| compound | symmetry | functional | result |
|---|---|---|---|
| Sr3Mg7Ga4 | C2/m | r2SCAN with the coupling to phonons | r2SCAN Sommerfeld coefficient 21.30 mJ/(mol K²) |
| KTi(HPO4)(PO4) | Pc | r2SCAN+U | total magnetic moment per atom 0.00 μB/atom |
| chalcopyrite BeSnAs₂ | No. 122 | r2SCAN | electronic dielectric permittivity εel (r2SCAN meta-GGA) 11.47 |
| CuMg2InS4 | I-42m | r2SCAN | ΔEf -1.13 eV/atom |